First-principles data

Q: What does ωB97M-V/SMD//B3LYP-D4 with no outer waters give for the aqueous [SnF5(H2O)]⁻ ion (six-coordinate octahedral, total spin 0)?
A: The lowest Sn–F WBI is 0.48, the highest Wiberg bond index (WBI) between Sn and F is 0.49 and the WBI(Sn–OH₂) is 0.31.